- SrCaTi2O6 [R3]: WC (remark: doubtful: it includes the strain energy of another functional's geometry) mixing energy relative to CaTiO3 and SrTiO3 in the R-3 structure -0.104 meV per atom